Calculated properties

Formula & Case & Functional & Remark & Transition-state energy for permeation relative to the free atom [eV] & Transition-state energy for passing through, relative to an adatom on the pristine sheet [eV] \\
\hline
one Se atom on free-standing monolayer h-BN, Stone–Wales defected & relaxed defect not equivalent on both faces, the upper face chosen by convention & RPBE-D3(0) on r2SCAN+rVV10 geometries & r2SCAN+rVV10 missed the one such barrier measured; bonds of the sheet break open; new bonds form within the sheet; the atom heals the defect; partly strain, at r2SCAN+rVV10's lattice constant & 1.24 & 1.65 \\
one S atom on free-standing monolayer h-BN, four-atom hole around one B (that B and its three neighbours removed) & - & rev-vdW-DF2 on r2SCAN+rVV10 geometries & r2SCAN+rVV10 missed the one such barrier measured; bonds of the sheet break open; partly strain, at r2SCAN+rVV10's lattice constant & -4.81 & -3.83 \\